{"compound": "BaPdCdGa", "space_group": "R3m", "method": "DFT-HSE06", "calculated band gap [eV]": 0.0}
{"compound": "Ti6Mn3TlIn2", "space_group": "Cmmm", "method": "DFT (LDA)", "density of states N(E) averaged over approximately EF ± 0.4 eV [states/eV per atom]": 0.657}
{"compound": "RuRhPt2", "space_group": "P4/mmm", "method": "PET-OMAD-S (machine-learned potential)", "formation enthalpy [eV/atom]": 0.0}
{"compound": "Ge3SSe2", "space_group": "C2/c", "method": "DFT-r2SCAN", "mean atomic volume [Å^3/atom]": 21}